First-principles data

Task: estimate the r²SCAN, from the Fermi surface result for Sc3HfN4 (Cmmm).
Answer: average plasma frequency ω_p 5.16 eV

Q: What does r²SCAN, from the Fermi surface give for monoclinic TaNbO₃F₃ (Cc, no. 9)?
A: The average plasma frequency ω_p is 2.42 eV.

Q: What does r²SCAN, from the Fermi surface give for CrB-type yttrium monosilicide?
A: The average plasma frequency ω_p is 3.83 eV.

Task: estimate the r²SCAN, from the Fermi surface result for cubic Ba₂HfNbO₆ (Fm3̄m, no. 225).
Answer: average plasma frequency ω_p 2.78 eV

Task: estimate the r²SCAN+rVV10, from the Fermi surface result for orthorhombic Y₄Te₃I (Cmmm, no. 65).
Answer: average plasma frequency ω_p 3.40 eV

Task: estimate the r²SCAN, from the Fermi surface result for rhombohedral aluminium diboride (R3̄m, no. 166).
Answer: average plasma frequency ω_p 7.78 eV

Q: What does r²SCAN, from the Fermi surface give for cubic KMoO₃ (Pm3̄m, no. 221)?
A: The average plasma frequency ω_p is 5.11 eV.

Q: What does r²SCAN, from the Fermi surface give for hexagonal PaNi₃ (P6₃/mmc, no. 194)?
A: The average plasma frequency ω_p is 3.61 eV.

Task: estimate the r²SCAN+rVV10, from the Fermi surface result for cubic SnBi (Fm3̄m, no. 225).
Answer: average plasma frequency ω_p 9.32 eV

Task: estimate the r²SCAN, from the Fermi surface result for tetragonal AlGe₂N₄ (I4̄2d, no. 122).
Answer: average plasma frequency ω_p 2.28 eV

Q: What does r²SCAN, from the Fermi surface give for rhombohedral Mg₃Rh₃In (R3̄m, no. 166)?
A: The average plasma frequency ω_p is 4.18 eV.

Task: estimate the r²SCAN, from the Fermi surface result for tetragonal SrCu₄As₃ (P4/mmm, no. 123).
Answer: average plasma frequency ω_p 3.86 eV